DFT results

At the RPBE on r²SCAN geometries level, solute Si atoms in Ru2Al3 [I4/mmm] (chemical-potential range limited by precipitation of the pure elements or by vacancies forming spontaneously, without other compounds as competing phases) (remark: the same calculation in r2SCAN missed its lab check; may not be converged with the cell's size; this route is in doubt) shows an activation energy for Ru-vacancy-mediated diffusion at equilibrium under Ru-rich conditions, referenced to the most stable site of 7.55 eV and a Q (V_Ru mechanism, equilibrium, Al-rich, from the most stable site) of 3.06 eV.
According to optB86b-vdW on r²SCAN geometries, solute Nb atoms in RuTi [Pm-3m] (chemical-potential range limited by precipitation of the pure elements or by vacancies forming spontaneously, without other compounds as competing phases) (remark: the same calculation in r2SCAN missed its lab check; this route is in doubt) has an activation energy for Ru-vacancy-mediated diffusion at equilibrium under Ru-rich conditions, referenced to the most stable site of 8.75 eV and a Q (V_Ru mechanism, equilibrium, Ti-rich, from the most stable site) of 5.23 eV.